Simulation summary

O5SbTa in P2/m, monoclinic, under biaxial strain of -2.4% in the (001) plane by PBEsol => longest Sb–neighbour distance in the first coordination sphere 2.038 Å, (001) out-of-plane strain 1.500 %
I2LaN2Sb in Pmm2, orthorhombic, at a pressure of 2 GPa by PBE+D3(BJ) => longest Sb–neighbour distance in the first coordination sphere 2.203 Å, (V − V_0)/V_0 -5.558 %
GeSb8Si5 in Pm, monoclinic, +3% strain applied along the [100] axis by PBEsol => longest Sb–neighbour distance in the first coordination sphere 2.727 Å, average Poisson strain -0.836 %
F2FeO2Sb in C2/c, monoclinic, at a pressure of 8 GPa by r²SCAN => longest Sb–neighbour distance in the first coordination sphere 2.152 Å, (V − V_0)/V_0 -9.116 %
Al2InSb3 in P1, triclinic, +1.5% strain applied along the [001] axis by r²SCAN => longest Sb–neighbour distance in the first coordination sphere 2.834 Å, average Poisson strain -0.386 %
BiSbSe3 in Pnma, orthorhombic, -3% strain applied along the [010] axis by PBE+D3(BJ) => longest Sb–neighbour distance in the first coordination sphere 3.043 Å, average Poisson strain 0.865 %